1. intact Si-O bond near the SiO$_2$/Si interface on the (001) face, 0.5 Å into the Si from interface 1, total charge 0, reaction: Si-O + H2O → Si-OH + H-O: HISS (remark: one path at one site in one model; not checked against measurements) energy of the initial state relative to the neutral site alone and H2O in the gas -0.12 eV, energy of the transition state relative to the neutral site alone and H2O in the gas 1.54 eV, energy of the final state relative to the neutral site alone and H2O in the gas 0.73 eV
2. regular Hf–O bond, near-interface, HfO$_2$ on Si(001), 1.7 Å into the amorphous HfO2 from interface 1, the upper (001) face of Si against HfO2, total charge 0, reaction: among the atoms of Hf-O + H2O, a step that breaks Si-O, Hf-O and O-H and forms Si-O, Si-O and O-H: r²SCAN (remark: one path at one site in one model; not checked against measurements) energy of the initial state relative to the neutral site alone and H2O in the gas 0.20 eV, energy of the final state relative to the neutral site alone and H2O in the gas 1.64 eV
3. a regular Ge-O bond near the interface of GeO2 on Ge(001), 1.4 Å into the amorphous GeO2 from interface 1, total charge 0, reaction: among the atoms of Ge-O + H2O, a step that breaks Ge-O and O-H and forms Ge-O and O-H: r²SCAN+rVV10 (remark: one path at one site in one model; not checked against measurements) energy of the initial state relative to the neutral site alone and H2O in the gas -0.49 eV, energy of the final state relative to the neutral site alone and H2O in the gas -0.24 eV
4. O vacancy near the SiO$_2$/4H-SiC interface on the polar basal-plane faces, 5.6 Å into the amorphous SiO2 from interface 2, the C face, (000-1), of 4H-SiC against SiO2, total charge 0, reaction: Si-Si + H2O → Si-OH + H-Si: r²SCAN (remark: one path at one site in one model; an end point may not be fully relaxed; not checked against measurements) energy of the initial state relative to the neutral site alone and H2O in the gas -0.10 eV, energy of the transition state relative to the neutral site alone and H2O in the gas 1.79 eV, energy of the final state relative to the neutral site alone and H2O in the gas -1.39 eV
5. O vacancy near the interface of HfO$_2$/SiO$_2$ on the (001) surface of Si, 0.3 Å into the Si from interface 1, the upper (001) face of Si against SiO2, total charge 0, reaction: Si-Si + H2O → Si-OH + H-Si: HSE (remark: one path at one site in one model; the molecule starts bonded to another atom; not checked against measurements) energy of the initial state relative to the neutral site alone and H2O in the gas -1.45 eV